Calculations on an O vacancy with added F near the interface of amorphous La2O3 on amorphous HfO2 (0.5 Å into the amorphous HfO2 from interface 1) with DFT (r2SCAN) (remark: one site in one model; a lower structure may be missing; not checked against measurements) yield a F binding energy with E_F at the valence band edge of a-La₂O₃ (free-atom reference, positive = bound) of 4.17 eV and a binding energy of F relative to a free F atom (positive if bound), Fermi level at midgap of amorphous La₂O₃ of 6.04 eV.
Calculations on an N vacancy with added F near the interface of Si3N4 on Si(001) (2.1 Å into the amorphous Si3N4 from interface 1) with HISS (remark: one site in one model; includes a wider rearrangement of the stack; the defect moves or rebonds away from this site; not checked against measurements) yield an E_b(F) at constant q = 0 (vs. free F atom, E_b > 0 means bound) of 8.04 eV and a fluorine binding energy referenced to the free atom for a Fermi level at the silicon conduction band edge (positive when bound) of 8.04 eV.
Calculations on an interfacial N dangling bond backed by three Ga, with F added, in Al₂O₃/GaN(0001) (1.3 Å into the GaN from interface 2, the N face, (000-1), of GaN against Al2O3) with DFT (r2SCAN) (remark: one site in one model; the site was built around H, so may be tight; a lower structure may be missing; the passivant doesn't stay bonded at the defect; the defect moves or rebonds away from this site; not checked against measurements) yield an E_b(F) at constant q = -1 (vs. free F atom, E_b > 0 means bound) of 2.86 eV and an energy cost of removing the bound F as a free atom with E_F at mid-gap of GaN of 2.86 eV.
Calculations on an O vacancy plus F close to the interface between Al₂O₃ and the (0001) face of Al₀.₂₅Ga₀.₇₅N (1.1 Å into the amorphous Al2O3 from interface 2, the N face, (000-1), of Al0.25Ga0.75N against Al2O3) with hybrid DFT (HSE06) (remark: one site in one model; the defect moves or rebonds away from this site; not checked against measurements) yield an E_b(F) at constant q = +1 (vs. free F atom, E_b > 0 means bound) of 7.07 eV, an energy cost of removing the bound F as a free atom with E_F at mid-gap of Al₀.₂₅Ga₀.₇₅N of 6.73 eV and an energy released on binding a free F atom with the Fermi level at the bottom of the Al₀.₂₅Ga₀.₇₅N conduction band of 4.88 eV.
With DFT (r2SCAN), we obtain for a dangling bond on a Ge atom bonded to three O, with F added, near the interface of GeO₂ on Ge(111) (5.9 Å into the amorphous GeO2 from interface 2) (remark: one site in one model; the site was built around H, so may be tight; a lower structure may be missing; not checked against measurements) an E_b(F) at constant q = 0 (vs. free F atom, E_b > 0 means bound) of 5.31 eV and a fluorine binding energy referenced to the free atom for a Fermi level at the germanium conduction band edge (positive when bound) of 5.27 eV.
Calculations on the F-decorated V_O near the interface of Al-doped HfO₂/SiO₂ on Si(001) (0.5 Å into the amorphous SiO2 from interface 2, the first interface of SiO2 with HfO2) with DFT (r2SCAN) (remark: one site in one model; the passivant doesn't stay bonded at the defect; not checked against measurements) yield an energy gained on binding a free fluorine atom when the Fermi level lies at silicon mid-gap of 5.46 eV and a fluorine binding energy referenced to the free atom for a Fermi level at the silicon conduction band edge (positive when bound) of 5.84 eV.
With DFT (r2SCAN), we obtain for C on Si's site with added F near the interface of SiO2 on the polar faces of 4H-SiC (5.8 Å into the 4H-SiC from interface 1, the Si face, (0001), of 4H-SiC against SiO2) (remark: one site in one model; includes a wider rearrangement of the stack; not checked against measurements) a BE vs. free F atom (E_F at 4H-SiC VB edge, positive = bound) of 2.10 eV.
With HISS, we obtain for N_O with added F near the a-HfO₂/a-In₂O₃ interface (5.5 Å into the amorphous In2O3 from interface 1) (remark: one site in one model; includes a wider rearrangement of the stack; a lower state of another sort isn't counted; an unsure charge correction; its depth differs with its charge; not checked against measurements) an E_b(F) at constant q = +5 (vs. free F atom, E_b > 0 means bound) of 2.53 eV.
Calculations on defect complex of an oxygen vacancy and an added fluorine atom near the a-ZrO₂/a-Al₂O₃ heterointerface (1.9 Å into the amorphous Al2O3 from interface 1) with HISS (remark: one site in one model; includes a wider rearrangement of the stack; not checked against measurements) yield an E_b(F) at constant q = +1 (vs. free F atom, E_b > 0 means bound) of 7.73 eV and an energy gain on capture of a free F atom (positive if bound), Fermi level at the a-ZrO₂ conduction band minimum of 5.47 eV.
Calculations on an interfacial N dangling bond backed by two Si and one Ga, with F added, in Si₃N₄ on the polar faces of GaN (1.3 Å into the amorphous Si3N4 from interface 1, the Ga face, (0001), of GaN against Si3N4) with DFT (r2SCAN) (remark: one site in one model; the carrier is trapped on other atoms nearby; the site was built around H, so may be tight; a lower structure may be missing; the passivant also bonds to other atoms; not checked against measurements) yield an E_b(F) at constant q = 0 (vs. free F atom, E_b > 0 means bound) of 1.76 eV.
With hybrid DFT (HSE06), we obtain for N on O's site with added F near the interface of amorphous Al2O3 on amorphous InGaZnO4 (2.5 Å into the amorphous InGaZnO4 from interface 1) (remark: one site in one model; not checked against measurements) an E_b(F) at constant q = -1 (vs. free F atom, E_b > 0 means bound) of 2.96 eV.
With HISS, we obtain for the oxygen-vacancy–fluorine complex near the interface of o-Hf₀.₅Zr₀.₅O₂(100) grown on a-SiO₂ (1.8 Å into the orthorhombic Hf0.5Zr0.5O2 from interface 1) (remark: one site in one model; not checked against measurements) an E_b(F) at constant q = +1 (vs. free F atom, E_b > 0 means bound) of 7.12 eV, an E_b(F) at constant q = 0 (vs. free F atom, E_b > 0 means bound) of 6.11 eV, an E_b(F) at constant q = -1 (vs. free F atom, E_b > 0 means bound) of 5.58 eV and a binding energy (positive if bound) relative to a free F atom (Fermi level at the CBM of orthorhombic Hf0.5Zr0.5O2) of 5.05 eV.
Calculations on a V_O–F complex near the m-HfO₂(001)/a-SiO₂ interface (0.8 Å into the monoclinic HfO2 from interface 2) with DFT (r2SCAN) (remark: one site in one model; a lower state of another sort isn't counted; not checked against measurements) yield a binding energy (positive if bound) relative to a free F atom (Fermi level at the VBM of monoclinic HfO2) of 4.54 eV and a binding energy (positive if bound) relative to a free F atom (Fermi level at mid-gap of monoclinic HfO2) of 6.83 eV.
With DFT (r2SCAN), we obtain for an O vacancy plus F close to the interface between Al₂O₃ and the (110) face of In₀.₅Ga₀.₅As (0.3 Å into the amorphous Al2O3 from interface 1, the upper (110) face of In0.5Ga0.5As against Al2O3) (remark: one site in one model; includes a wider rearrangement of the stack; not checked against measurements) an E_b(F) at constant q = 0 (vs. free F atom, E_b > 0 means bound) of 3.83 eV, an energy released on binding a free F atom when E_F lies at the top of the In₀.₅Ga₀.₅As valence band of 4.57 eV, an energy cost of removing the bound F as a free atom with E_F at mid-gap of In₀.₅Ga₀.₅As of 4.48 eV and an energy released on binding a free F atom with the Fermi level at the bottom of the In₀.₅Ga₀.₅As conduction band of 4.38 eV.
With HISS, we obtain for a vacancy on an O site with F incorporated, near the interface of Al₂O₃ on InAs(001) with In termination (0.4 Å into the amorphous Al2O3 from interface 1, the upper cation-terminated (001) face of InAs against Al2O3) (remark: one site in one model; includes a wider rearrangement of the stack; a lower structure may be missing; not checked against measurements) an energy released on binding a free F atom when E_F lies at the top of the InAs valence band of 5.39 eV, an energy cost of removing the bound F as a free atom with E_F at mid-gap of InAs of 5.66 eV and an energy released on binding a free F atom with the Fermi level at the bottom of the InAs conduction band of 5.94 eV.
With HISS, we obtain for an O vacancy with added F near the interface of amorphous Al₂O₃ on SnO(001) (1.1 Å into the amorphous Al2O3 from interface 1) (remark: one site in one model; includes a wider rearrangement of the stack; not checked against measurements) an E_b(F) at constant q = 0 (vs. free F atom, E_b > 0 means bound) of 4.95 eV.
Calculations on a V_O–F pair near the SiO₂/GaN heterointerface on the polar faces (1.2 Å into the amorphous SiO2 from interface 1, the Ga face, (0001), of GaN against SiO2) with hybrid DFT (HSE06) (remark: one site in one model; includes a wider rearrangement of the stack; not checked against measurements) yield an energy released on binding a free F atom with the Fermi level at the bottom of the GaN conduction band of 5.74 eV.
With hybrid DFT (HSE06), we obtain for defect complex of an oxygen vacancy and an added fluorine atom near the a-HfO₂/a-Al₂O₃ heterointerface (5.0 Å into the amorphous Al2O3 from interface 1) (remark: one site in one model; includes a wider rearrangement of the stack; a lower state of another sort isn't counted; an unsure charge correction; a lower structure may be missing; not checked against measurements) a F binding energy with E_F at the valence band edge of a-HfO₂ (free-atom reference, positive = bound) of 2.99 eV and a binding energy of F relative to a free F atom (positive if bound), Fermi level at midgap of amorphous HfO₂ of 5.77 eV.